DFT results

When CaPd<sub>6</sub>Zn<sub>5</sub> (Cmmm) is calculated with DFT-r2SCAN, the plasma frequency is 5.56 eV, the rms Fermi velocity is 8.79 ×10⁵ m/s, the resistivity times mean free path is 14.7 ×10⁻¹⁶ Ω m², the lowest plasma frequency is 4.64 eV, the highest plasma frequency is 6.76 eV and the resistivity times mean free path along best axis is 10.3 ×10⁻¹⁶ Ω m².
When Al<sub>13</sub>Mn<sub>4</sub>Si<sub>4</sub> (F-43m) is calculated with DFT-r2SCAN, the plasma frequency is 1.76 eV, the rms Fermi velocity is 2.78 ×10⁵ m/s, the resistivity times mean free path is 51.3 ×10⁻¹⁶ Ω m² and the spin polarisation of current is -11 %.
We ran DFT-r2SCAN on AgAs<sub>3</sub>La<sub>2</sub>Pd<sub>4</sub> (P-4m2) and found that its plasma frequency is 3.42 eV, its rms Fermi velocity is 4.85 ×10⁵ m/s, its resistivity times mean free path is 21.5 ×10⁻¹⁶ Ω m², its lowest plasma frequency is 2.26 eV, its highest plasma frequency is 3.87 eV and its resistivity times mean free path along best axis is 17.2 ×10⁻¹⁶ Ω m².
We ran DFT-r2SCAN on Co2Pd9Cu (P4/mmm) and found that its plasma frequency is 5.74 eV, its rms Fermi velocity is 4.35 ×10⁵ m/s, its resistivity times mean free path is 8.31 ×10⁻¹⁶ Ω m², its lowest plasma frequency is 5.21 eV, its highest plasma frequency is 5.99 eV and its resistivity times mean free path along best axis is 7.41 ×10⁻¹⁶ Ω m².
We ran DFT-r2SCAN on AgCu<sub>6</sub> (I4/mmm) and found that its plasma frequency is 8.47 eV, its rms Fermi velocity is 11.0 ×10⁵ m/s, its resistivity times mean free path is 7.75 ×10⁻¹⁶ Ω m², its lowest plasma frequency is 8.22 eV, its highest plasma frequency is 8.95 eV and its resistivity times mean free path along best axis is 7.55 ×10⁻¹⁶ Ω m².
When Ti5Sb3Se (P63/mcm) is calculated with DFT-r2SCAN, the plasma frequency is 2.60 eV, the rms Fermi velocity is 2.47 ×10⁵ m/s, the resistivity times mean free path is 19.8 ×10⁻¹⁶ Ω m², the lowest plasma frequency is 2.38 eV, the highest plasma frequency is 2.99 eV and the resistivity times mean free path along best axis is 15.5 ×10⁻¹⁶ Ω m².
We ran DFT-r2SCAN on AlIrMg<sub>2</sub> (P6<sub>3</sub>/mmc) and found that its plasma frequency is 5.09 eV, its rms Fermi velocity is 5.43 ×10⁵ m/s, its resistivity times mean free path is 11.9 ×10⁻¹⁶ Ω m², its lowest plasma frequency is 4.06 eV, its highest plasma frequency is 5.53 eV and its resistivity times mean free path along best axis is 11.4 ×10⁻¹⁶ Ω m².
We ran DFT-r2SCAN on Rh<sub>2</sub>Ti (Pnma) and found that its plasma frequency is 2.21 eV, its rms Fermi velocity is 2.34 ×10⁵ m/s, its resistivity times mean free path is 26.7 ×10⁻¹⁶ Ω m², its lowest plasma frequency is 2.00 eV, its highest plasma frequency is 2.37 eV and its resistivity times mean free path along best axis is 23.3 ×10⁻¹⁶ Ω m².
When CoLa<sub>2</sub>Sn<sub>4</sub> (Amm2) is calculated with DFT-r2SCAN, the plasma frequency is 2.06 eV, the rms Fermi velocity is 3.30 ×10⁵ m/s, the resistivity times mean free path is 41.4 ×10⁻¹⁶ Ω m², the lowest plasma frequency is 1.31 eV, the highest plasma frequency is 2.95 eV and the resistivity times mean free path along best axis is 21.6 ×10⁻¹⁶ Ω m².
When LaY5Ag6 (Cmmm) is calculated with DFT-r2SCAN, the plasma frequency is 4.12 eV, the rms Fermi velocity is 5.24 ×10⁵ m/s, the resistivity times mean free path is 15.8 ×10⁻¹⁶ Ω m², the lowest plasma frequency is 4.00 eV, the highest plasma frequency is 4.23 eV and the resistivity times mean free path along best axis is 14.9 ×10⁻¹⁶ Ω m².
We ran DFT-r2SCAN on Ca2Y2In3 (R-3m) and found that its plasma frequency is 2.51 eV, its rms Fermi velocity is 3.17 ×10⁵ m/s, its resistivity times mean free path is 27.8 ×10⁻¹⁶ Ω m², its lowest plasma frequency is 2.38 eV, its highest plasma frequency is 2.56 eV and its resistivity times mean free path along best axis is 26.2 ×10⁻¹⁶ Ω m².
We ran DFT-r2SCAN on CoFe (Imma) and found that its plasma frequency is 7.10 eV, its rms Fermi velocity is 6.96 ×10⁵ m/s, its resistivity times mean free path is 8.37 ×10⁻¹⁶ Ω m², its lowest plasma frequency is 6.96 eV, its highest plasma frequency is 7.32 eV and its resistivity times mean free path along best axis is 7.97 ×10⁻¹⁶ Ω m².